Calculated properties

Calculations on Ge2SiN4 in Cc (-1.5% biaxial strain in the (001) plane) with DFT-r2SCAN (remark: doubtful) yield a hole effective mass (harmonic mean over directions) of 1.367 m_e.
With DFT-PBEsol, we obtain for Ti3Co2NiSi3 in #38 ([100] axis strained uniaxially by +3%) a density of states within about 0.2 eV of the Fermi energy of 0.720 states/eV per atom, an E(ε) − E(0) of 7.143 meV/atom and a uniaxial stress σ (positive in tension) of 6.340 GPa.
With PET-OMAD-S (machine-learned potential), we obtain for Ta3Nb2N5 in #38 ((001)-plane biaxial strain: +1%, cell clamped out of plane) an E(ε) − E(0) of 4.858 meV/atom and a half-trace of the in-plane stress tensor (compression negative) of 7.287 GPa.
Calculations on C15 ScAl2 in #227 (under 3 GPa) with DFT-PBEsol yield a calculated Eg of 0.00 eV. As measured, ScAl2 (C15 (Cu2Mg type), Fd-3m) at ambient pressure has a band gap of 0 eV (a metal, no gap).
With DFT-PBE, we obtain for rock salt TiN a volumetric mass density of 5.366 g/cc, a mean NN distance of 2.123 angstrom, a lattice parameter a of 4.247 angstrom and a mean Ti-site bond distance (CN = 6) of 2.123 angstrom. Experimentally, it has a density of 5.3 g/cm³ (listed as bulk density) and a = 4.242 Å (X-ray diffraction).
Calculations on Li2PNO2 in #36 (biaxially strained by +1% in the (010) plane) with DFT-PBEsol yield an electron effective mass m* of 0.58 m_e.
Calculations on Ta3V3B8 in #8 (biaxially strained by -3.6% in the (001) plane) with DFT-r2SCAN yield a volume per atom of 9.0 Å^3/atom.
With DFT-PBE, we obtain for Hf3Zr2C2N3 in Cm (+3% biaxial strain in the (100) plane) a volume per atom of 12.8 Å^3/atom.
Calculations on Y3Sc2In3N8 in #8 with r2SCAN+rVV10 yield a calculated Eg of 1.56 eV.
With r2SCAN+rVV10, we obtain for Nb2WTiO8 in #6 (remark: doubtful: it includes the strain energy of another functional's geometry) a formation energy per atom of -2.68 eV/atom.
Calculations on YSbTe4 in #187 (under 1.5 GPa) with DFT-PBEsol yield a calculated Eg of 0.00 eV.
With DFT-r2SCAN, we obtain for Ag2HOI in Pnma a hole effective mass (harmonic mean over directions) of 1.725 m_e.
Calculations on Hg4Te3Se in #215 ([110] axis strained uniaxially by +0.8%) with DFT (LDA) yield an E(ε) − E(0) of 0.209 meV/atom and a uniaxial stress σ (positive in tension) of 0.300 GPa.
Calculations on Si2GeSn in P-4m2 (+2% biaxial strain in the (001) plane) with PET-MAD-S 1.6 (machine-learned potential) yield an E(ε) − E(0) of 6.056 meV/atom and a half-trace of the in-plane stress tensor (compression negative) of 1.957 GPa.
With DFT-PBEsol, we obtain for ZrTiCr2N4 in #10 a mean Zr-site bond distance (CN = 6) of 2.193 angstrom.
Calculations on SiGe3 in #156 with DFT-HSE06 yield a calculated Eg (direct) of 0.712 eV.
Calculations on SnSi2CGe2 in #44 (strained +4.5% in shear between [001] and [100]) with SevenNet-l3i5 (machine-learned potential) (remark: doubtful: it relaxed to a cell whose proportions differ from the given one's by over 8%) yield an E(ε) − E(0) of 4.443 meV/atom and a shear stress component of 1.578 GPa.
With GW (G0W0@PBE), we obtain for Al4Se3S in P3m1 (on the lattice of Ga4Se3S) a calculated Eg of 1.90 eV.
Calculations on Ba4MgZnAs4 in #23 with PET-OMat-S (machine-learned potential) (remark: without LO-TO splitting) yield a maximum zone-center phonon frequency (no LO-TO splitting) of 263 cm⁻¹.
Calculations on TiZn in #166 with AM05 yield a formation energy per atom of -0.03 eV/atom.
With DFT-PBEsol, we obtain for Fe3N4 in Fd-3m a formation energy per atom of 0.03 eV/atom.
Calculations on cubic perovskite YAlO3 in Pm-3m with DFT-PBEsol yield a calculated Eg of 2.80 eV.
Calculations on MgZnGa4O8 in F-43m with PBE0 yield a calculated Eg of 5.06 eV. Experiment gives Zn0.5Mg0.5Ga2O4 (alloy, spinel, Fd-3m) an optical gap of 4.75 eV (single crystal, optical absorption).
Calculations on MgZn5S6 in Cm (at 8 GPa) with DFT-PBE yield a lattice parameter a of 13.92 angstrom, a b-axis length of 3.749 angstrom, a cell length c of 8.954 angstrom, a volumetric mass density of 4.013 g/cc, a mean NN distance of 2.289 angstrom and a shortest Mg–neighbor distance in the first coordination shell of 2.347 angstrom.
Calculations on HfSiC2 in #186 (P3m1 ordered phase, 50% dissimilar pairs) with DFT-PBE yield a volumetric mass density of 7.224 g/cc and a mean NN distance of 1.976 angstrom.
With rSCAN, we obtain for Mg2CdIn2SiO8 in #8 a volume per atom of 11.9 Å^3/atom.
Calculations on LiNaClBr in R3m (-1.5% biaxial strain in the (0001) plane) with PBE+D3 yield a volume per atom of 20.9 Å^3/atom.
With r2SCAN+D3(BJ), we obtain for Ba2SnO4 in #62 (under 6 GPa) a calculated Eg of 3.63 eV.
With DFT-HSE06, we obtain for HfTiO4 in #7 ([001] axis strained by +1.5%, remaining dimensions unchanged) a calculated Eg (direct) of 4.989 eV.
With DFT-PBEsol, we obtain for Pr3InN in Pm-3m a density of states within about 0.2 eV of the Fermi energy of 4.907 states/eV per atom, a spin polarisation of the electronic states near the Fermi level of 87.82 % and a largest on-site spin moment of 1.983 Bohr magnetons.
With GW (G0W0@LDA), we obtain for cubic CaTiO3 in #221 a calculated Eg of 3.48 eV. Experimentally, CaTiO3 (orthorhombic, Pnma) has a band gap of 3.6 eV.
With DFT-PBEsol, we obtain for GaSbAs2 in #160 (remark: without LO-TO splitting) a maximum zone-center phonon frequency (no LO-TO splitting) of 224 cm⁻¹.